Computed values

amorphous Ga-Zn-O with Ga:Zn = 1:2, Zn atom (with a share of the trapped electrons; neighbours O at 2.00, 2.02 and 2.07 Å; nearest metal Ga at 2.38 Å; 3.23 Å from the defect) at interstitial H (charge -1; as a hydroxyl; nearest metals Ga at 2.3 Å, Zn at 2.4 Å, Ga at 2.7 Å, Ga at 2.8 Å and Zn at 2.9 Å) by LAK ΔSCF on r2SCAN geometries (remark: not checked against measurements; a learned potential made the glass; metals trap two of the electrons, and in HSE06 such forms are almost never as stable as charge +1; without the cell's charged background, about 0.2 eV higher per unit of positive charge) → core-level Zn 2p binding-energy shift (relative to its element's mean in the defect-free film) -0.34 eV